DFT results

Compound	Space group	System	Functional	Polycrystalline transverse sound velocity [km s⁻¹]	Θ_D (elastic) [K]
SnAlCo4Mn2	R-3m	-	GGA-PBEsol	3.397	492.9
ZnEu2H6	P-3m1	-	GGA-PBEsol	2.643	401.5
In2AsP	Imm2	-	PET-OMAD-S (machine-learned potential)	2.187	261.8
ZnBeTe2	Pm	Pm-type order, 58% pairs of dissimilar atoms	MACE-MPA-0 (machine-learned potential)	2.276	254.0